Calculated properties

Calculations on the intermetallic NbW₈ (1 0 0) surface [I4/mmm] (4.8 Å film) with r²SCAN yield an average nearest-neighbor distance of 2.625 Å, a slab thickness between the outermost nuclei of 3.085 Å and a minimum distance between any two atoms of 2.593 Å.
Calculations on intermetallic TiNb₂Ru₆Al₃ [Immm] with r²SCAN yield a N(E) within ~0.4 eV of E_F of 0.478 states/eV per atom.
With HSE06, we obtain for SrCaIn2Al2Te5Se3 [P1] a volume of 32.3 Å^3/atom.
Calculations on a Pt_Mg center in ringwoodite (magnesium orthosilicate) (1 in 16) with PBEsol+SOC yield a total magnetic moment per cell of 1.968 Bohr magnetons, a largest single-site spin moment (m_max) of 1.223 Bohr magnetons and a max. abs. orbital moment on a single atom of 0.471 Bohr magnetons.
With optB88-vdW, we obtain for a (0 0 1)-oriented surface of potassium cadmium tin sulfide K₂CdSnS₄ [I4̄2m] (6.7 Å film) (remark: doubtful: it includes the strain energy of another functional's geometry) a surface energy of 0.83 J m⁻².
With r²SCAN, we obtain for ZrRhZnIn [F-43m] a N(E) within ~0.2 eV of E_F of 0.409 states/eV per atom and an average v_F of 2.876 10⁵ m/s.
Calculations on Zn substituting for Ga (site 6 of 6) in Ga6AlP2As5 [Cm] (1 in 12) with LDA yield a computed maximum gap around the Fermi energy of 0.658 eV and a computed HOMO-LUMO energy gap ΔE_HL of 0.000 eV.
Calculations on a (101̄0)-oriented surface of cesium vanadium iodide CsVI₃ [P6₃/mmc] (13.8 Å film) with r²SCAN (remark: not the ground state) yield a total magnetic moment per atom of 0.60 μ_B/atom.
With HSE06, we obtain for Ca2In4O7N [Cm] (close pair) (remark: doubtful) a computed maximum gap around the Fermi energy of 1.481 eV.
With LDA, we obtain for a V_In× center (site 5 of 6) in In₆NPAs₄ [Pm] (24-atom cell, from the pure elements) (remark: doubtful: it includes the strain energy of another functional's geometry) an E_f of 2.78 eV.
With PBEsol, we obtain for a Ga_As center in platinum nickel arsenide Pt₅NiAs [Pmmm] (1 in 4) an energy of substitution of -0.48 eV.
Calculations on a V_Ge× center in lanthanum indium germanide La₂InGe [Amm2] (28-atom cell, from the pure elements) with PET-OMAD-S (machine-learned potential) yield an E_f of 2.18 eV.
With HSE06, we obtain for Y₄SiAs₂Se [I4̄m2] (remark: doubtful: it includes the strain energy of another functional's geometry) an E_f of -1.66 eV/atom.
With MS-PBEl, we obtain for the NaH₃ZnO₃ (1 1 0) surface [P4₂bc] (7.6 Å film) an E_vac − E_VBM of 6.18 eV.
With r²SCAN, we obtain for the intermetallic CaScTiPt₂ (1 0 0) surface [I4̄m2] (10.9 Å film) a surface energy of 1.40 J m⁻².
Calculations on intermetallic Pd₄Cd₄Bi [C2/m] with HISS yield a computed band gap E_g of 0.00 eV.